DFT results

Formula & Case & Theory & Remark & Harmonic wavenumber [1/cm] & ω$_{harm}$ (¹²C → ¹³C at the defect's C) [1/cm] & ¹⁸O-labelled mode wavenumber in the harmonic approximation (label replacing one ¹⁶O at 1.29 Å from the C of the defect) [1/cm] \\
\hline
alpha-aluminum oxide & pair made of a carbon atom occupying an aluminum lattice site and a calcium atom occupying an aluminum lattice site, charge 0, C1 symmetry, local vibrational mode: the 2nd highest of 3 & DFT-r2SCAN & its lab check passed, but had no case like this & 1355 & 1318 & 1343 \\